## sodium gadolinium bromide Na3GdBr6 [R-3, No. 148]
r²SCAN+rVV10 results
remark: the crystal is unstable
upper limit of the electrochemical stability window vs. Na: 3.51 V
reduction potential vs. Na: 1.62 V
voltage window width ΔV (vs. Na): 1.89 V